Calculated properties

pristine MgO (100) facet, surface Mg atom (bonded to H and 5 O; 0.1 Å above the adsorbate-free surface's top heavy atom; one of 3 alike) beside reacted trisilylamine (rearranged), areal coverage of 0.71 per square nanometer / HSE06 ΔSCF on r2SCAN+rVV10 geometries (remark: its lab check passed, but had no case like this; its calibration, in a metal, may not carry over; other products may be lower) / Mg 2p3/2 XPS peak position on a binding-energy scale zeroed at the adsorbate-free surface's vacuum level and calibrated with one measured line 53.60 eV